Formula; Space group; Functional; Result
C14H16N10O8S2; P-1; r2SCAN+rVV10; "effective electron mass at 7° to the [101] direction 2.4 m_0; effective electron mass at 20° to the [10−1] direction 7.4 m_0; electron effective mass at 6° from the normal to the ac plane 9.3 m_0"
HgSO4·3H2O; Cc; r2SCAN+rVV10; "effective electron mass at 14° to the [101] direction 0.64 m_0; electron m* (∥ b) 0.66 m_0; effective electron mass at 2° to the [10−1] direction 0.69 m_0"
Rb4PoSe; P4/mmm; r2SCAN+rVV10; "me* (∥ ab) 0.31 m_0; electron effective mass along the c axis 0.29 m_0"
RbCrP2S7; C2; DFT-r2SCAN; "electron m* (∥ b) 1.7 m_0; effective electron mass at 12° to the ab-plane normal 25 m_0; electron effective mass in a direction tilted 12 degrees from the a axis 50 m_0"